Calculated properties

According to HSE06, C on O's site next to a vacancy of O in monoclinic HfO2 (space group P21/c) (charge -1, spin 1/2, on the O site with 4 Hf at a mean 2.20 Å and the O site with 3 Hf at a mean 2.08 Å, about C1 symmetry, nucleus: O with 3 Hf at 2.05 to 2.14 Å, 3.61 Å from the atom with the most spin) has a local p-channel spin population (PAW-sphere projection) of 0.012 electrons.
At the HSE06 level, Zn on In's site in InGaZnO4 (space group P2/m) (Ga and Zn ordered in rows, charge 0, spin 1/2, on the In site with 6 O at a mean 2.19 Å, about C2h symmetry, nucleus: O with 2 Zn at 2.00 to 2.04 Å and 2 In at 2.18 Å, with the most spin, mean of 4 alike) shows a local p-channel spin population (PAW-sphere projection) of 0.170 electrons.
According to HSE06, F on O's site next to a vacancy of Si in alpha-quartz SiO2 (space group P3221) (charge -2, spin 1/2, about C1 symmetry, nucleus: O with 1 Si at 1.60 Å, with the most spin) (remark: HSE06, which gave the structure, may spread the hole too far) has a local p-channel spin population (PAW-sphere projection) of 0.527 electrons.
At the HSE06 level, F on O's site next to a vacancy of O in α-Al2O3 (space group R-3c) (charge 0, spin 1/2, about C1 symmetry, nucleus: O with 4 Al at 1.85 to 2.02 Å, 3.05 Å from the atom with the most spin) shows a local p-channel spin population (PAW-sphere projection) of 0.022 electrons.
According to HSE06, the point defect Fe_Ti in anatase (TiO2) (charge +2, spin 2, about Cs symmetry, nucleus: O with 1 Fe at 1.78 Å and 2 Ti at 2.03 to 2.06 Å, 1.78 Å from the atom with the most spin) (remark: a lower, rearranged state exists) has a local p-channel spin population (PAW-sphere projection) of 0.015 electrons.
According to HSE06, the point defect As_N in AlN (charge +2, spin 1, about Cs symmetry, nucleus: N with 4 Al at 1.84 to 1.90 Å, 3.28 Å from the atom with the most spin, mean of 2 alike) has a local p-channel spin population (PAW-sphere projection) of 0.037 electrons.
According to HSE06, a vacancy of Si in HfSiO4 (space group I41/amd) (charge +1, spin 3/2, about Cs symmetry, nucleus: O with 2 Hf at 2.06 to 2.12 Å and 1 O at 2.19 Å, with the most spin) (remark: this charge is never the stable one; a lower, rearranged state exists; the state is in doubt; the ground state is unsure) has a local p-channel spin population (PAW-sphere projection) of 0.697 electrons.
At the HSE06 level, the point defect N_Ga in GaN (charge +1, spin 1/2, about C3v symmetry, nucleus: N with 3 Ga at 1.87 Å, 2.5 Å from the atom with the most spin) shows a local p-channel spin population (PAW-sphere projection) of 0.139 electrons.
At the HSE06 level, the v_O–Al_Zr pair in HfZrO4 (space group Pc) (polar orthorhombic phase, Hf and Zr in alternate (001) planes, charge +2, spin 1/2, on the O site with 2 Hf and 2 Zr at a mean 2.19 Å, about C1 symmetry, nucleus: O with 1 Al at 1.95 Å, 1 Hf at 2.34 Å and 1 Zr at 2.51 Å, with the most spin) shows a local p-channel spin population (PAW-sphere projection) of 0.646 electrons.
At the HSE06 level, the point defect H_i in BN (space group F-43m) (charge 0, spin 1/2, about C3v symmetry, nucleus: N with 4 B at 1.55 to 1.56 Å, 3.66 Å from the atom with the most spin, mean of 3 alike) shows a local p-channel spin population (PAW-sphere projection) of 0.005 electrons.
At the HSE06 level, the v_O–v_Mg pair in MgO (charge +1, spin 1/2, about C4v symmetry, nucleus: O with 5 Mg at 2.14 to 2.24 Å, with the most spin) shows a local p-channel spin population (PAW-sphere projection) of 0.634 electrons.
At the HSE06 level, the O_i–v_Si pair in beta-Si3N4 (space group P6_3/m) (charge -3, spin 1/2, about Cs symmetry, nucleus: N with 1 O at 1.33 Å and 2 Si at 1.75 Å, 1.33 Å from the atom with the most spin) shows a local p-channel spin population (PAW-sphere projection) of 0.168 electrons.